Calculated properties

Formula	Symmetry	System	Method	Remark	Result
ordered In1.75Ga0.25O3	C2/c	substitutional magnesium impurity at the indium site (MgIn), Wyckoff position 4a (0, 0, 0)	r²SCAN with HSE06 band edges	further charges may be stable	unpaired electrons (charge 0) 1; unpaired electrons (charge -1) 0.00
Ba1 O3 Zr1	I4/mcm	substitutional potassium impurity at the barium site (KBa)	r²SCAN with HSE06 band edges	-	unpaired electrons (charge +1) 0.00; unpaired electrons (charge 0) 1; unpaired electrons (charge -1) 0.00
Ba2 O5 W1	Pnma	vacant oxygen site (VO), Wyckoff position 4a (0, 0, 0)	r²SCAN with HSE06 band edges	further charges may be stable	unpaired electrons (charge +2) 0.00; unpaired electrons (charge +1) 1; unpaired electrons (charge 0) 0.00
C20H44Li2N4	P-1	vacant hydrogen site (VH), 2i position, fractional coordinates 0.46, 0.12, 0.08	r²SCAN+rVV10 with HSE06 band edges	-	unpaired electrons (charge 0) 1; unpaired electrons (charge -1) 0.00
Ag2 B1 Ga1 S4	I-4	vacant boron site (VB)	r²SCAN with HSE06 band edges	-	unpaired electrons (charge +2) 1; unpaired electrons (charge +1) 0.00; unpaired electrons (charge -1) 0.00; unpaired electrons (charge -3) 0.00
alpha-NaFeO2-type SrHfN2	R-3m	substitutional manganese impurity at the hafnium site (MnHf)	r²SCAN with HSE06 band edges	further charges may be stable	unpaired electrons (charge 0) 3; unpaired electrons (charge -1) 4
Cs1 Cu1 S4	P212121	substitutional fluorine impurity at the sulfur site (FS), Wyckoff position 4a (0.18, 0.9, 0.1)	r²SCAN+rVV10 with HSE06 band edges	-	unpaired electrons (charge +1) 0.00; unpaired electrons (charge 0) 1; unpaired electrons (charge -1) 0.00
3C-SiC	-	substitutional ruthenium impurity at the silicon site (RuSi)	r²SCAN with HSE06 band edges	-	unpaired electrons (charge +2) 2; unpaired electrons (charge +1) 1; unpaired electrons (charge 0) 0.00